formula & case & theory & remark & E_B(Cu 2p3/2) (E_F = 0, calibrated to one experimental line) [eV] & Cu 2p3/2 chemical shift referenced to the substrate's own Cu 2p3/2 line [eV] & Cu 2p3/2 core-level shift excluding final-state screening, relative to the same line of the substrate [eV] & Cu 2p3/2 final-state shift vs. the substrate line [eV] \\
\hline
bare Cu(111) & surface Cu atom (bonded to 9 Cu, and to Cl of the adsorbate; level with the adsorbate-free surface's top heavy atom; one of 6 alike) beside the adsorbed product of the step WCl4* → WCl3* + Cl* (earlier: WCl5 dissociates at its bond to Cl), coverage 1.14 per nm² & r2SCAN ΔSCF on r2SCAN+rVV10 geometries & its lab check passed, but had no case like this; the product may have lower forms & 932.58 & -0.23 & -0.38 & 0.15 \\